{"formula": "Zn3SeTe2", "sg": "P-3m1", "xc": "PBEsol", "density of states within about 0.2 eV of the Fermi energy [states/eV per atom]": 0.401}
{"formula": "cubic CsPbCl3", "sg": "Pm-3m", "case": "at 2 GPa", "xc": "LDA (VWN)", "theoretical band-gap energy [eV]": 1.70}
{"formula": "V2MoRu", "sg": "Fm-3m", "case": "under 4.5 GPa", "xc": "LDA (VWN)+SOC", "density of states within about 0.2 eV of the Fermi energy [states/eV per atom]": 0.547}
{"formula": "HSnPO3", "case": "2D slab, uniaxially strained in-plane by +2.25%, normal to a shortest lattice vector, remaining dimensions unchanged", "xc": "r2SCAN", "remark": "doubtful", "effective mass of electrons [m_0]": 2.12}
{"formula": "vanadium(IV) oxide (VO2)", "sg": "I4/mmm", "xc": "r2SCAN", "C44 [GPa]": 16.99, "largest local magnetic moment (spin contribution) [μB]": 0.780}
{"formula": "K2PbSnO3", "sg": "C2", "xc": "PBE+D3(BJ)", "hole effective mass (harmonic mean over directions) [m_0]": 0.239}
{"formula": "cubic strontium titanium trioxide", "sg": "Pm-3m", "case": "(001) biaxial strain, ε_∥ = +3%, ε_⊥ = 0", "xc": "PBEsol", "remark": "doubtful", "strain energy per atom [meV/atom]": 26.19}
{"formula": "W4SeS7", "sg": "Cm", "case": "-3% biaxial strain in the (100) plane, other dimensions held", "xc": "optB88-vdW", "hole effective mass (harmonic mean over directions) [m_0]": 0.809}
{"formula": "Si5C2Ge3", "sg": "I-4m2", "case": "+1% equibiaxial strain in (001)", "xc": "PBE", "density of states within about 0.2 eV of the Fermi energy [states/eV per atom]": 0.108, "strain energy per atom [meV/atom]": 1.709, "average in-plane normal stress (+ tensile, − compressive) [GPa]": 1.744}
{"formula": "Mg2Cd3S4Se", "sg": "Imm2", "xc": "PBEsol", "theoretical lowest direct bandgap [eV]": 0.825}
{"formula": "TiNbAlC", "sg": "P-6m2", "case": "+1.6% equibiaxial strain in (0001)", "xc": "LDA", "theoretical band-gap energy [eV]": 0.00}
{"formula": "barium monoferrite (BaFe2S4)", "sg": "I4/m", "xc": "LDA", "magnetic moment [μ_B/atom]": 0.00}